compound  symmetry  functional  remark  PtAu2Zn–PtAu2Hg mixing energy (P4mm endmembers as reference) [meV per atom]
Pt3Au6Zn2Hg  Cmm2  DFT-LDA  doubtful: it includes the strain energy of another functional's geometry  19.89